Compound; Case; Method; Remark; Shortest bond from adsorbate N to surface Ta [Å]
NH₂ on the clean Ta-terminated (0001) surface of θ-TaN; molecularly adsorbed at 1.12 per nm²; vdW-DF2; "the surface is metastable, as it has a lower form; at best metastable, as a reacted form is lower in r2SCAN+rVV10"; 2.21